When HfFeRuSi [#216] is calculated with r²SCAN, the silicon 3p occupation number per atom is 2.8 and the occupied Si 3p band centre relative to the VBM is -4.45 eV.
We ran r2SCAN+rVV10 on C8H6Br2HgN4 [#14] and found that its mercury 5d occupation number per atom is 9.9, its occupied Hg 5d band centre relative to the VBM is -5.54 eV, its carbon 2p occupation number per atom is 2.5, its occupied C 2p band centre relative to the VBM is -5.51 eV, its nitrogen 2p occupation number per atom is 3.4 and its occupied N 2p band centre relative to the VBM is -4.13 eV.